| formula | symmetry | system | method | result |
|---|---|---|---|---|
| monoclinic Ta$_{2}$Ir$_{3}$Co$_{3}$ | No. 6 | - | r2SCAN | volume 13.5 Å³/atom |
| trigonal KCuMnCl$_{6}$ | No. 149 | - | LDA | net moment 0.33 μB/atom |
| Mn4HgS4Te | Cm | on the lattice of Cd4HgS4Te | r2SCAN | mean distance to the nearest neighbour 2.569 Å; mean distance from the Mn site to its 4 nearest neighbours 2.581 Å |
| tetragonal Ti$_{3}$W$_{2}$Rh | No. 123 | - | OFR2 | density of states within about 0.4 eV of the Fermi level 0.991 states/eV per atom |